Simulation summary

RPBE predicts that S on Ti sites of the (101) twin boundary in the C54 polymorph of TiSi2 (1.24 solute atoms per nm², with a the shortest axis and c the longest) (remark: not checked against measurements) has a lowest segregation energy relative to the same kind of site in bulk TiSi2 (negative if bound) of -0.37 eV.